{"compound": "C15 HfFe2", "space_group": "Fd-3m", "system": "neutral Hf-on-Fe antisite, 24-atom cell, Fe-rich", "method": "DFT-PBEsol", "remark": "doubtful: it includes the strain energy of another functional's geometry", "defect formation energy [eV]": 1.69}
{"compound": "InGaSeTe", "space_group": "R3m", "system": "sheet, 3 layers", "method": "HSE06@PBE", "remark": "doubtful", "electron affinity [eV]": 4.89}
{"compound": "wilkmanite (trinickel tetraselenide)", "system": "(001) facet, 5.3 Å film", "method": "PW91", "work function [eV]": 5.24}
{"compound": "O3-ScNaO2", "system": "(11-20) facet, 7.9 Å film", "method": "RPBE", "electron affinity [eV]": 0.75}
{"compound": "V2Mo2SeTe7", "space_group": "P3m1, trigonal", "method": "r2SCAN+rVV10", "lattice constant a [Å]": 3.545, "lattice constant c [Å]": 27.75}
{"compound": "MoSeTe", "space_group": "P63mc, hexagonal", "system": "nanosheet, 2 layers", "method": "rev-vdW-DF2", "remark": "doubtful", "ionization potential [eV]": 5.73}
{"compound": "Ca3PbF8", "space_group": "P4/mmm", "system": "neutral Ca vacancy (site 2 of 2), 24-atom cell, from the pure elements", "method": "DFT-PBE", "defect formation energy [eV]": 10.95}
{"compound": "In2PSb", "space_group": "P3m1, trigonal", "method": "DFT-PBEsol", "volume [Å³ per atom]": 29.8}
{"compound": "LiCaN", "space_group": "Pnma", "system": "(010) surface, 3.6 Å film", "method": "DFT (r2SCAN)", "mean distance to the nearest neighbour [Å]": 2.029, "distance between the film's outermost nuclei [Å]": 2.071, "shortest distance between two atoms [Å]": 1.900}
{"compound": "WSSe", "space_group": "P-3m1", "system": "sheet, 4 layers", "method": "PBE+D3(BJ)", "hole mass (harmonic mean over directions) [m_e]": 0.642}
{"compound": "CdZn4S5", "space_group": "R3m", "system": "(11-20) surface, 5.8 Å film", "method": "DFT-PBEsol", "surface energy [J/m²]": 0.48}
{"compound": "ScCoTeSe", "space_group": "P3m1", "method": "PET-OMat-S (machine-learned potential)", "energy of formation [eV per atom]": -0.76}
{"compound": "L12 AuCu3", "space_group": "Pm-3m", "method": "DFT-PBE", "remark": "doubtful", "mean Fermi velocity [10⁵ m/s]": 8.294}
{"compound": "zincblende SiGe", "space_group": "F-43m, cubic", "system": "(110) facet, 9.9 Å film, hydrogen-capped", "method": "HSE06@PBE", "calculated band gap [eV]": 1.70, "experimental value": "Si0.5Ge0.5 (alloy, amorphous): optical gap = 1.43 eV (film, hydrogenated a-Si,Ge:H, about 50 at.% Ge, magnetron sputtered, Tauc plot)"}
{"compound": "Cd3MgS2Te2", "space_group": "R3m, rhombohedral", "system": "(11-20) facet, 6.5 Å film", "method": "DFT-PBEsol", "ionization potential [eV]": 5.59}
{"compound": "W2NbTaSSe7", "space_group": "Pm, monoclinic", "method": "PBE+D3(BJ)", "calculated band gap [eV]": 0.00}
{"compound": "NbTaLi2O6", "space_group": "C2, monoclinic", "method": "DFT-PBE", "remark": "doubtful", "hole mass (harmonic mean over directions) [m_e]": 1.464}
{"compound": "Nb2MgO5", "space_group": "Cmcm, orthorhombic", "system": "(001) facet, 9.8 Å film", "method": "DFT-PBEsol", "electron affinity [eV]": 4.22}
{"compound": "germanium monosulfide", "system": "V_S^× in a sheet, 32-atom cell", "method": "DFT-PBEsol", "remark": "doubtful", "electron affinity [eV]": 3.86}
{"compound": "bcc iron", "space_group": "Im-3m, cubic", "system": "(110) facet, 16.0 Å film", "method": "DFT-PBE", "mean distance to the nearest neighbour [Å]": 2.444, "distance between the film's outermost nuclei [Å]": 13.99, "shortest distance between two atoms [Å]": 2.442}
{"compound": "zincblende tin carbide", "space_group": "F-43m, cubic", "system": "(110) facet, 9.0 Å film, hydrogen-capped", "method": "DFT (r2SCAN)", "calculated band gap [eV]": 2.05}
{"compound": "1T-titanium diselenide", "space_group": "P-3m1, trigonal", "method": "r2SCAN+rVV10", "density of states within about 0.2 eV of the Fermi level [states/eV per atom]": 0.249, "mean Fermi velocity [10⁵ m/s]": 4.011}
{"compound": "silver", "system": "(110) facet, 10.0 Å film", "method": "SCC-DFTB (tight binding)", "density of states at the Fermi level [states/eV per atom]": 0.291}
{"compound": "HfGeO4", "space_group": "P21/c", "method": "DFT-PBEsol", "static permittivity": 27.8}
{"compound": "Cd4SSeTe2", "space_group": "R3m, rhombohedral", "system": "(11-20) facet, 8.8 Å film", "method": "hybrid DFT (HSE06)", "electron affinity [eV]": 3.85}
{"compound": "Sr3BaS4", "space_group": "Pm-3m, cubic", "method": "PET-MAD-S 1.6 (machine-learned potential)", "shear modulus (Hill average) [GPa]": 33.02, "Young's modulus (Hill average) [GPa]": 81.34, "highest zone-centre vibration of the computed cell [cm⁻¹]": 229.5, "energy of mixing from SrS and BaS in the Fm-3m structure [meV/atom]": 29.54, "Poisson's ratio (Hill average)": 0.232, "longitudinal speed of sound in a polycrystal [km/s]": 5.013}
{"compound": "hcp zinc", "space_group": "P63/mmc, hexagonal", "system": "Ga_Zn, 1 in 36", "method": "DFT-PBEsol", "density of states within about 0.4 eV of the Fermi level [states/eV per atom]": 0.194}
{"compound": "Al3PAs2", "space_group": "P3m1", "system": "(11-20) surface, 7.9 Å film", "method": "DFT-PBE", "ionization potential [eV]": 5.59}
{"compound": "fluorite-type strontium fluoride", "system": "(311) facet, 13.9 Å film", "method": "LAK", "remark": "doubtful: it includes the strain energy of another functional's geometry", "surface energy [J/m²]": 1.16, "experimental value": "SrF2 (fluorite, Fm-3m): surface energy = 0.42 J/m² (controlled cleavage)"}
{"compound": "Li3Cl2I", "space_group": "I4/mmm", "method": "WC", "mean electron mass [electron masses]": 0.43}
{"compound": "beta-diniobium nitride", "system": "V_N^× (site 1 of 2), 27-atom cell, Nb-rich", "method": "PET-OMAD-S (machine-learned potential)", "defect formation energy [eV]": 0.44}
{"compound": "Ru3CoNb2Ti2", "space_group": "Fmmm, orthorhombic", "method": "DFT-PBEsol", "net moment [μB per atom]": 0.24}